{"formula": "CsCoMn2O6", "sg": "P63/mcm", "xc": "r2SCAN+U", "density [g/cm^3]": 4.43, "formation energy with respect to competing phases [meV atom⁻¹]": -71}
{"formula": "YGe₃", "sg": "#65", "xc": "r2SCAN", "average interband ε2 from 800 to 2500 nm": 45.1, "volume-normalized absorption cross-section of a small spherical particle in water, averaged over λ = 700–1350 nm [μm² per μm³]": 3.1, "volume-normalized absorption cross-section of a small spherical particle in water, averaged over λ = 400–700 nm [μm² per μm³]": 14.9}
{"formula": "Zn2HfTiN4", "sg": "Cc", "xc": "PBEsol", "compression modulus [GPa]": 182}
{"formula": "Sr7LaTa6V2O24", "sg": "R32", "xc": "r2SCAN", "largest site-resolved magnetic moment [Bohr magnetons]": 1.83, "μ_0M_s [T]": 0.07, "modulus of the electron spin polarization P(EF) [%]": 100, "energy of the lowest non-ferromagnetic order relative to the ferromagnetic state [meV per magnetic atom]": 25}
{"formula": "grossular garnet Ca₃Al₂Si₃O₁₂", "xc": "r2SCAN", "negative of the reaction energy with ice [eV per molecule]": 0.00, "first-step mass uptake from ice [%]": 0.00}
{"formula": "CaLaAg₂O₄", "sg": "#123", "xc": "PBEsol", "enthalpy of formation [eV per atom]": -1.7}
{"formula": "YInO3", "sg": "P63cm", "case": "(10-10) surface", "xc": "r2SCAN", "specific surface energy [J/m²]": 1.2}
{"formula": "LaTe3", "sg": "Cmcm", "xc": "r2SCAN+rVV10", "enthalpy of formation [eV per atom]": -1.3}
{"formula": "CoAl₃O₆", "sg": "#146", "xc": "r2SCAN+rVV10", "shear modulus of elasticity [GPa]": 165, "Young modulus [GPa]": 410}
{"formula": "SmNiP", "sg": "#194", "xc": "r2SCAN", "electrical resistivity due to phonon scattering at 300 K in the direction of highest conductivity, calculated with r²SCAN [μΩ·cm]": 33.46}
{"formula": "NiH₁₀As₄O₁₆", "sg": "#2", "xc": "r2SCAN+U+rVV10", "remark": "the magnetic order is undecided", "net spin moment [μB per atom]": 0.1}
{"formula": "AgBiTe₃", "sg": "#166", "xc": "r2SCAN+D4", "density [g/cm^3]": 7.87, "formation energy with respect to competing phases [meV atom⁻¹]": 71, "N(EF) [per eV per atom]": 0.33}
{"formula": "LaIr₂B₂", "sg": "#70", "xc": "r2SCAN", "atomic volume [Å3/atom]": 15}
{"formula": "LaNiRuP₂", "sg": "#119", "xc": "r2SCAN", "remark": "the magnetic order is undecided", "net spin moment [μB per atom]": 0.1}
{"formula": "LiSrAlSb₂", "sg": "#156", "xc": "r2SCAN", "theoretical band-gap energy [eV]": 0.2}
{"formula": "Ag3Au2In", "sg": "C2/m", "xc": "r2SCAN", "rms Fermi velocity [10⁵ m/s]": 12.87, "plasma energy along the a direction [eV]": 8.56, "b-axis plasma frequency [eV]": 8.19, "ωp (E ∥ c) [eV]": 7.56}
{"formula": "Zn2SnAs2Se", "sg": "I-4m2", "xc": "r2SCAN", "theoretical band-gap energy [eV]": 0.6}
{"formula": "Sc₂Sn₃TeO₁₂", "sg": "#35", "xc": "r2SCAN", "shear modulus of elasticity [GPa]": 95, "Young modulus [GPa]": 246}
{"formula": "HfVB4", "sg": "Pbam", "xc": "HSE06", "largest site-resolved magnetic moment [Bohr magnetons]": 0.61, "μ_0M_s [T]": 0.15}
{"formula": "Ti₅HgB₈", "sg": "#187", "xc": "r2SCAN", "electrical resistivity due to phonon scattering at 300 K in the direction of highest conductivity, calculated with r²SCAN [μΩ·cm]": 13.88}
{"formula": "WC-type molybdenum monocarbide", "xc": "r2SCAN", "atomic volume [Å3/atom]": 10}
{"formula": "lanthanum strontium aluminate", "sg": "#107", "case": "(110) surface plane", "xc": "r2SCAN", "ionization energy [eV]": 5.6}
{"formula": "ordered Mg₀.₂₅Zn₀.₇₅O", "sg": "#115", "case": "temperature: 300, grain: 20", "xc": "Boltzmann equation in PET-MAD, on a structure that the potential relaxed and DFT didn't", "ratio of coherences' conductivity κC to total lattice thermal conductivity at 300 K (Boltzmann equation, machine-learned force field) [%]": 0.57, "fraction of the scattering of heat-carrying phonons arising from four-phonon (4ph) processes at 300 K in a Boltzmann transport calculation with a machine learning interatomic potential (MLIP) [%]": 8.8, "MLIP-BTE mean free path Λ50 at 50% thermal conductivity accumulation at 300 K [nm]": 109.1, "lattice thermal conductivity κa at 300 K (Boltzmann transport, ML potential) [W/(m K)]": 37.45, "phononic thermal conductivity κph parallel to the crystallographic b axis at 300 K from the BTE with a machine learning potential (MLP) [W/(m K)]": 37.45, "lattice contribution to the c-axis thermal conductivity at 300 K from Boltzmann transport theory with a machine learning potential (MLP) [W/(m K)]": 30.73}
{"formula": "YAg₃S₂Cl₂", "sg": "#166", "xc": "r2SCAN", "atomic volume [Å3/atom]": 21}
{"formula": "TlScSe₂", "sg": "#166", "case": "(0001) surface plane", "xc": "r2SCAN", "ionization energy [eV]": 4.0}
{"formula": "CuHg₂InTe₄", "sg": "#121", "xc": "HSE06", "theoretical band-gap energy [eV]": 0.5}
{"formula": "Ag₂Ti₂VO₆(PO₄)", "sg": "#4", "case": "(111̄) surface plane", "xc": "r2SCAN+rVV10", "remark": "perhaps lowered by a distortion", "specific surface energy [J/m²]": 0.9}
{"formula": "Y4BS3", "sg": "Pm-3m", "xc": "PBEsol", "compression modulus [GPa]": 103}
{"formula": "Pb2Sb2O7", "sg": "Ima2", "xc": "PBEsol", "enthalpy of formation [eV per atom]": -1.4}
{"formula": "Pt2VO6", "sg": "C2/m", "case": "temperature: 300, grain: 50", "xc": "r2SCAN+U", "remark": "without scattering by spins", "phonon thermal conductivity κph in the direction where it is highest, from the Boltzmann equation with r2SCAN+U at 300 K [W/(m K)]": 34.05, "average lattice thermal conductivity of the isotopically pure crystal at 300 K (BTE, r2SCAN+U) [W/(m K)]": 26.52, "lattice thermal conductivity along the a axis at 300 K from the Boltzmann transport equation with r2SCAN+U [W/(m K)]": 22.94, "lattice contribution to the thermal conductivity along b at 300 K (Peierls–Boltzmann equation, r2SCAN with a Hubbard U correction) [W/(m K)]": 34.05, "lattice thermal conductivity along the c axis at 300 K (BTE, r2SCAN+U) [W/(m K)]": 22.34}
{"formula": "InSb₂S₄Cl", "sg": "#12", "xc": "r2SCAN+rVV10", "enthalpy of formation [eV per atom]": -0.6}
{"formula": "Cu₉Al₃Sn", "sg": "#215", "xc": "r2SCAN", "net spin moment [μB per atom]": 0.0}